short-circuited HfN(111)/ZnO(0001)/HfN(111) capacitor with a wurtzite film and Hf-terminated electrodes, 8 cation planes thick, rock-salt HfN strained to fit the film, single domain, at the interface that the polarization points away from
functional: r2SCAN+rVV10
remark: not checked against measurements; an interface reacted
d(outermost film cations–first electrode plane): 3.99 angstrom
buckling of the first electrode layer: 0.00 angstrom
total Bader charge in the interface-side half of the electrode slab: 14.84 e/nm²
average Bader charge of the film's outermost O atoms: -1.33 e
maximum height of the film's O atoms above its outermost cation plane: 3.04 angstrom

(111)-oriented polar orthorhombic ZrO2 (space group Pca2_1) between short-circuited (0001)-oriented ruthenium electrodes, 6 cation planes thick, hcp Ru strained to fit the film, abrupt single-domain model, polarization counted from cubic fluorite, with 1 O removed for each outermost cation at its top interface, polarized toward the top interface, at the interface that the polarization points away from
functional: r2SCAN+rVV10
remark: not checked against measurements
d(outermost film cations–first electrode plane): 2.86 angstrom
buckling of the first electrode layer: 0.15 angstrom
total Bader charge in the interface-side half of the electrode slab: 1.13 e/nm²
average Bader charge of the film's outermost O atoms: -1.25 e
maximum height of the film's O atoms above its outermost cation plane: 0.95 angstrom

shorted capacitor of wurtzite Al0.67Sc0.33N (0001) on Al(111) and under Ru(0001), 8 cation planes thick, ordered alloy with zigzag chains of the rarer cation, fcc Al and hcp Ru strained to fit the film, abrupt single-domain model, polarized toward the top interface, at the interface that the polarization points away from
functional: r2SCAN+rVV10
remark: not checked against measurements; an electrode reconstructed
d(outermost film cations–first electrode plane): 2.60 angstrom
buckling of the first electrode layer: 0.86 angstrom
total Bader charge in the interface-side half of the electrode slab: 5.78 e/nm²
average Bader charge of the film's outermost N atoms: -2.28 e
maximum height of the film's N atoms above its outermost cation plane: 0.58 angstrom

shorted metal/ferroelectric/metal capacitor with a tetragonal BaTiO3 (001) film (space group P4mm) between a SrO-ended SrRuO3(001) bottom contact and a Pd(001) top contact, 17 cation planes thick, ending in TiO2, cubic perovskite SrRuO3 and fcc Pd strained to fit the film, abrupt single-domain model, polarized away from the top interface, at the interface that the polarization points away from
functional: r2SCAN+rVV10
remark: not checked against measurements
d(outermost film cations–first electrode plane): 2.21 angstrom
buckling of the first electrode layer: 0.00 angstrom
total Bader charge in the interface-side half of the electrode slab: 0.73 e/nm²
average Bader charge of the film's outermost O atoms: -1.18 e
maximum height of the film's O atoms above its outermost cation plane: 0.09 angstrom

shorted PbZr0.5Ti0.5O3-based FeCAP (P4mm phase, (001) orientation) with Rh(001) electrodes, 16 cation planes thick, ending in (Zr,Ti)O2 below and PbO above, ordered alloy, fcc Rh strained to fit the film, single domain, polarized toward the top interface, at the interface that the polarization points away from
functional: r2SCAN+rVV10
remark: not checked against measurements; the electrode is strained by up to 6.0%
d(outermost film cations–first electrode plane): 2.43 angstrom
buckling of the first electrode layer: 0.41 angstrom
total Bader charge in the interface-side half of the electrode slab: 1.89 e/nm²
average Bader charge of the film's outermost O atoms: -1.16 e
maximum height of the film's O atoms above its outermost cation plane: 0.33 angstrom

short-circuited Ni(111)/HfO2(111)/Ni(111) capacitor with the film in the ferroelectric Pca2_1 phase, 6 cation planes thick, fcc Ni strained to fit the film, abrupt single-domain model, polarization counted from cubic fluorite, at the interface that the polarization points toward
functional: r2SCAN+rVV10
remark: not checked against measurements
d(outermost film cations–first electrode plane): 2.56 angstrom
buckling of the first electrode layer: 0.51 angstrom
total Bader charge in the interface-side half of the electrode slab: -0.69 e/nm²
mean magnetic moment in the electrode's first plane: 0.65 μB
average Bader charge of the film's outermost O atoms: -1.27 e
maximum height of the film's O atoms above its outermost cation plane: 0.88 angstrom

short-circuited RhAl(001)/Zn0.67Mg0.33O(0001)/RhAl(001) capacitor with a wurtzite film and Rh-terminated electrodes, 8 cation planes thick, ordered alloy with zigzag chains of the rarer cation, CsCl-type RhAl strained to fit the film, abrupt single-domain model, at the interface that the polarization points toward
functional: r2SCAN+rVV10
remark: not checked against measurements; the electrode is strained by up to 5.8%
d(outermost film cations–first electrode plane): 2.14 angstrom
buckling of the first electrode layer: 0.05 angstrom
total Bader charge in the interface-side half of the electrode slab: -2.50 e/nm²
average Bader charge of the film's outermost O atoms: -1.38 e
maximum height of the film's O atoms above its outermost cation plane: -0.60 angstrom

a shorted capacitor of tetragonal (P4mm) BaTiO3 (001) on SrO-ended SrRuO3(001) and under Ir(001), 17 cation planes thick, ending in TiO2, cubic perovskite SrRuO3 and fcc Ir strained to fit the film, abrupt single-domain model, polarized away from the top interface, at the interface that the polarization points toward
functional: r2SCAN+rVV10
remark: not checked against measurements
d(outermost film cations–first electrode plane): 1.88 angstrom
buckling of the first electrode layer: 0.12 angstrom
total Bader charge in the interface-side half of the electrode slab: 0.47 e/nm²
average Bader charge of the film's outermost O atoms: -1.32 e
maximum height of the film's O atoms above its outermost cation plane: -0.09 angstrom

shorted metal/ferroelectric/metal capacitor with a tetragonal PbTiO3 (001) film (space group P4mm) between a SrO-ended SrRuO3(001) bottom contact and a Pd(001) top contact, 17 cation planes thick, ending in TiO2, cubic perovskite SrRuO3 and fcc Pd strained to fit the film, abrupt single-domain model, polarized away from the top interface, at the interface that the polarization points toward
functional: r2SCAN+rVV10
remark: not checked against measurements
d(outermost film cations–first electrode plane): 1.94 angstrom
buckling of the first electrode layer: 0.27 angstrom
total Bader charge in the interface-side half of the electrode slab: -0.24 e/nm²
average Bader charge of the film's outermost O atoms: -1.29 e
maximum height of the film's O atoms above its outermost cation plane: -0.19 angstrom

short-circuited HfN(111)/Ga0.67Sc0.33N(0001)/HfN(111) capacitor with a wurtzite film and N-terminated electrodes, 8 cation planes thick, ordered alloy with zigzag chains of the rarer cation, rock-salt HfN strained to fit the film, abrupt single-domain model, at the interface that the polarization points toward
functional: r2SCAN+rVV10
remark: not checked against measurements; an electrode reconstructed
d(outermost film cations–first electrode plane): 2.02 angstrom
buckling of the first electrode layer: 0.01 angstrom
total Bader charge in the interface-side half of the electrode slab: -3.77 e/nm²
average Bader charge of the film's outermost N atoms: -1.69 e
maximum height of the film's N atoms above its outermost cation plane: -0.52 angstrom

shorted capacitor of wurtzite Al0.67Sc0.33N (0001) on Pt(111) and under Hf-ended HfN(111), 8 cation planes thick, ordered alloy with zigzag chains of the rarer cation, fcc Pt and rock-salt HfN strained to fit the film, abrupt single-domain model, polarized away from the top interface, at the interface that the polarization points toward
functional: r2SCAN+rVV10
remark: not checked against measurements
d(outermost film cations–first electrode plane): 2.41 angstrom
buckling of the first electrode layer: 0.09 angstrom
total Bader charge in the interface-side half of the electrode slab: -5.40 e/nm²
average Bader charge of the film's outermost N atoms: -2.18 e
maximum height of the film's N atoms above its outermost cation plane: -0.50 angstrom

(001)-oriented monoclinic P21/c ZrO2 between two N-ended TiN(111) electrodes, short-circuited, 8 cation planes thick, clamped to the polar phase's lattice, twofold axis a along the polar phase's long axis, rock-salt TiN strained to fit the film, abrupt single-domain model, at the wider of its two interfaces
functional: r2SCAN+rVV10
remark: not checked against measurements; the film didn't stay uniform, so its phase and any polarization are only the starting ones; an electrode reconstructed; the film reconstructed here
d(outermost film cations–first electrode plane): 2.92 angstrom
buckling of the first electrode layer: 0.40 angstrom
total Bader charge in the interface-side half of the electrode slab: -0.19 e/nm²
average Bader charge of the film's outermost O atoms: -1.27 e
maximum height of the film's O atoms above its outermost cation plane: 0.99 angstrom

orthorhombic (Pca2_1) Hf0.5Zr0.5O2(001) ferroelectric capacitor with N-terminated TiN(111) electrodes at zero bias, 4 cation planes thick, ordered alloy, rock-salt TiN strained to fit the film, abrupt single-domain model, polarization counted from cubic fluorite, polarity named as it started, at the interface that the polarization points toward
functional: r2SCAN+rVV10
remark: not checked against measurements; the film didn't stay uniform, so its phase and any polarization are only the starting ones; an electrode reconstructed; the film reconstructed here
d(outermost film cations–first electrode plane): 2.07 angstrom
buckling of the first electrode layer: 0.13 angstrom
total Bader charge in the interface-side half of the electrode slab: -3.83 e/nm²
average Bader charge of the film's outermost O atoms: -1.26 e
maximum height of the film's O atoms above its outermost cation plane: 0.45 angstrom

a shorted capacitor of wurtzite Zn0.67Mg0.33O (0001) between N-ended MoN(0001) electrodes, 8 cation planes thick, ordered alloy with zigzag chains of the rarer cation, NiAs-type MoN strained to fit the film, abrupt single-domain model, at the interface that the polarization points toward
functional: r2SCAN+rVV10
remark: not checked against measurements; an electrode reconstructed
d(outermost film cations–first electrode plane): 1.91 angstrom
buckling of the first electrode layer: 0.04 angstrom
total Bader charge in the interface-side half of the electrode slab: -4.39 e/nm²
average Bader charge of the film's outermost O atoms: -1.36 e
maximum height of the film's O atoms above its outermost cation plane: -0.63 angstrom

short-circuited Cr(111)/ZrO2(111)/Cr(111) capacitor with the film in the ferroelectric Pca2_1 phase, 6 cation planes thick, bcc Cr strained to fit the film, abrupt single-domain model, polarization counted from cubic fluorite, at the interface that the polarization points toward
functional: r2SCAN+rVV10
remark: not checked against measurements; the electrode is strained by up to 6.5%; an electrode reconstructed
d(outermost film cations–first electrode plane): 2.40 angstrom
buckling of the first electrode layer: 0.08 angstrom
total Bader charge in the interface-side half of the electrode slab: 0.38 e/nm²
average Bader charge of the film's outermost O atoms: -1.34 e
maximum height of the film's O atoms above its outermost cation plane: 1.08 angstrom

(001)-oriented polar orthorhombic HfO2 (space group Pca2_1) between short-circuited (110)-oriented tungsten electrodes, 8 cation planes thick, bcc W strained to fit the film, abrupt single-domain model, polarization counted from cubic fluorite, with 1/2 O added for each outermost cation at its top interface, polarized away from the top interface, at the interface that the polarization points away from
functional: r2SCAN+rVV10
remark: not checked against measurements
d(outermost film cations–first electrode plane): 3.02 angstrom
buckling of the first electrode layer: 0.24 angstrom
total Bader charge in the interface-side half of the electrode slab: 6.58 e/nm²
average Bader charge of the film's outermost O atoms: -1.22 e
maximum height of the film's O atoms above its outermost cation plane: 1.76 angstrom

a shorted capacitor of tetragonal (P4mm) PbTiO3 (001) between Pt(001) electrodes, 17 cation planes thick, ending in TiO2, fcc Pt strained to fit the film, abrupt single-domain model, with Al in place of all the outermost cations at its top interface, polarized toward the top interface, at the interface that the polarization points toward
functional: r2SCAN+rVV10
remark: not checked against measurements
d(outermost film cations–first electrode plane): 2.20 angstrom
buckling of the first electrode layer: 0.00 angstrom
total Bader charge in the interface-side half of the electrode slab: -0.45 e/nm²
average Bader charge of the film's outermost O atoms: -1.40 e
maximum height of the film's O atoms above its outermost cation plane: -0.05 angstrom

a shorted capacitor of polar (Pca21) HfO2 (001) between Cr(110) electrodes, 8 cation planes thick, bcc Cr strained to fit the film, abrupt single-domain model, polarization counted from cubic fluorite, at the interface that the polarization points toward
functional: r2SCAN+rVV10
remark: not checked against measurements; the electrode is strained by up to 5.4%
d(outermost film cations–first electrode plane): 2.39 angstrom
buckling of the first electrode layer: 0.33 angstrom
total Bader charge in the interface-side half of the electrode slab: 1.00 e/nm²
average Bader charge of the film's outermost O atoms: -1.31 e
maximum height of the film's O atoms above its outermost cation plane: 0.91 angstrom

Mo(110)/wz-Al0.67Sc0.33N(0001)/Mo(110) heterostructure under short-circuit conditions, 8 cation planes thick, ordered alloy with zigzag chains of the rarer cation, bcc Mo strained to fit the film, single domain, with Y in place of all the outermost cations at its top interface, polarized toward the top interface, at the interface that the polarization points toward
functional: r2SCAN+rVV10
remark: not checked against measurements; an interface reacted
d(outermost film cations–first electrode plane): 2.96 angstrom
buckling of the first electrode layer: 0.22 angstrom
total Bader charge in the interface-side half of the electrode slab: -1.85 e/nm²
average Bader charge of the film's outermost N atoms: -1.82 e
maximum height of the film's N atoms above its outermost cation plane: 1.61 angstrom

shorted capacitor of tetragonal (P4mm) BaTiO3 (001) between Ru(0001) electrodes, 11 cation planes thick, ending in BaO, hcp Ru strained to fit the film, single domain, at the interface that the polarization points toward
functional: r2SCAN+rVV10
remark: not checked against measurements; an interface reacted
d(outermost film cations–first electrode plane): 3.43 angstrom
buckling of the first electrode layer: 0.04 angstrom
total Bader charge in the interface-side half of the electrode slab: -1.51 e/nm²
average Bader charge of the film's outermost O atoms: -1.24 e
maximum height of the film's O atoms above its outermost cation plane: -0.16 angstrom

shorted Hf0.5Zr0.5O2 FeCAP (Pca21 phase, (001) orientation) with RuAl(110) on both sides, 8 cation planes thick, ordered alloy, CsCl-type RuAl strained to fit the film, abrupt single-domain model, polarization counted from cubic fluorite, with 1/2 O removed for each outermost cation at its top interface, polarized toward the top interface, at the interface that the polarization points away from
functional: r2SCAN+rVV10
remark: not checked against measurements
d(outermost film cations–first electrode plane): 2.72 angstrom
buckling of the first electrode layer: 0.27 angstrom
total Bader charge in the interface-side half of the electrode slab: 4.04 e/nm²
average Bader charge of the film's outermost O atoms: -1.40 e
maximum height of the film's O atoms above its outermost cation plane: 1.57 angstrom

orthorhombic (Pca2_1) ZrO2(001) ferroelectric capacitor with N-terminated HfN(111) electrodes at zero bias, 8 cation planes thick, rock-salt HfN strained to fit the film, abrupt single-domain model, polarization counted from cubic fluorite, at the interface that the polarization points toward
functional: r2SCAN+rVV10
remark: not checked against measurements; an electrode reconstructed; the film reconstructed here
d(outermost film cations–first electrode plane): 2.36 angstrom
buckling of the first electrode layer: 1.30 angstrom
total Bader charge in the interface-side half of the electrode slab: -1.95 e/nm²
average Bader charge of the film's outermost O atoms: -1.29 e
maximum height of the film's O atoms above its outermost cation plane: 0.21 angstrom

short-circuited Rh(111)/Hf0.5Zr0.5O2(111)/Rh(111) capacitor with the film in the ferroelectric Pca2_1 phase, 6 cation planes thick, ordered alloy, fcc Rh strained to fit the film, abrupt single-domain model, polarization counted from cubic fluorite, with 1 O removed for each outermost cation at its top interface, polarized toward the top interface, at the interface that the polarization points toward
functional: r2SCAN+rVV10
remark: not checked against measurements
d(outermost film cations–first electrode plane): 2.16 angstrom
buckling of the first electrode layer: 0.41 angstrom
total Bader charge in the interface-side half of the electrode slab: -7.47 e/nm²

(001)-oriented polar orthorhombic ZrO2 (space group Pca2_1) between short-circuited (110)-oriented molybdenum electrodes, 8 cation planes thick, bcc Mo strained to fit the film, abrupt single-domain model, polarization counted from cubic fluorite, with 1/2 H added for each outermost cation at its top interface, polarized away from the top interface, at the interface that the polarization points toward
functional: r2SCAN+rVV10
remark: not checked against measurements; the film reconstructed here
d(outermost film cations–first electrode plane): 2.57 angstrom
buckling of the first electrode layer: 0.33 angstrom
total Bader charge in the interface-side half of the electrode slab: 0.43 e/nm²
average Bader charge of the film's outermost O atoms: -1.26 e
maximum height of the film's O atoms above its outermost cation plane: 1.13 angstrom